First-principles data

We ran r2SCAN meta-GGA on Sc2S3 [Fddd] (-0.8% uniaxial strain along [001]) (remark: doubtful) and found that its conduction-band effective mass is 0.48 m0.